{"compound": "MgS2C2O6F6", "space_group": "R-3", "system": "2D slab, layer count 1", "method": "LAK", "electron affinity (EA) [eV]": 0.81}
{"compound": "AlGa2Ta (100)", "space_group": "I4/mmm", "system": "t_film = 15.2 Å", "method": "HSE", "workfunction [eV]": 4.26}
{"compound": "AuSbTe (110)", "space_group": "C2/c", "system": "t_film = 4.2 Å", "method": "r²SCAN", "electron affinity (EA) [eV]": 3.88}
{"compound": "SnCa2Te3", "space_group": "Immm", "method": "DFT-LDA", "volume [A^3/atom]": 30.6}